Calculated properties

Within r2SCAN meta-GGA, Na₃PtPu₃S₈ (R3̄m) is found to have a first-neighbor distance r(Pt–S) of 2.46 Å, a first-neighbor distance r(Pu–S) of 2.77 Å and a first-neighbor distance r(Na–S) of 2.89 Å.